Simulation summary

SrAcMgO2(AsO4) [Pnma] / r2SCAN meta-GGA / formation energy: -2.69 eV/atom
Cr3Si4 [I4/mmm] / r2SCAN meta-GGA / shear modulus: 168 GPa / Young's modulus: 402 GPa
scandia [R-3c], ion: Li, by: interstitial, directions: 1 / a learned potential (on structures that it relaxed and DFT didn't) / migration barrier for interstitial Li along the easiest path, by a learned potential: 1.40 eV
Mn4SiP3 [Pm] / r2SCAN meta-GGA / bulk modulus: 110 GPa
LiCu2PS4(120) slab [Pmn2_1] / r2SCAN meta-GGA / surface energy: 0.29 J/m2
Li4Cu(C6H4O3N)4(OH)·3H2O [P1] / r2SCAN+D4 / bulk modulus: 23 GPa
ZnZrN2 [P2/m] / HSE06 hybrid DFT / calculated least direct gap: 2.60 eV / density: 6.23 g/cm³
Cu9Sn6Sb2 [P-3m1] / r2SCAN+rVV10 / bulk modulus: 93 GPa
A-type samaria / r2SCAN meta-GGA / formation energy: -3.71 eV/atom [experiment: Sm2O3 (phase not stated): formation enthalpy = -1830 kJ/mol]
GdAg8Hg16Ga7S32 [P-42m] / HSE06 hybrid DFT / calculated band gap: 1.24 eV
AlTaO4 [C2/m] / r2SCAN meta-GGA / electronic permittivity by r2SCAN: 3.65
Cu2Si4O9 [P21/c] / r2SCAN+U+rVV10 / volume: 14.2 Å³/atom
Ca11ZrC24 [C2/m] / r2SCANh / calculated band gap: 1.14 eV
Pd15As2 [R-3], interstitial C / r2SCAN meta-GGA / binding energy of one added C atom: -0.77 eV / volume that one added C atom takes up: 7.2 Å³ / change of the cell's net moment with one C atom added: 0.00 μB
Ti13Si3B20 [P-6m2] / GGA-PBEsol / density: 4.47 g/cm³ / energy above competing phases: 34 meV/atom / states at Fermi level: 0.18 per eV per atom
Sr6Mg19Al4 [F-43m] / r2SCAN meta-GGA (remark: the magnetic order is undecided) / magnetic moment: 0.03 μB/atom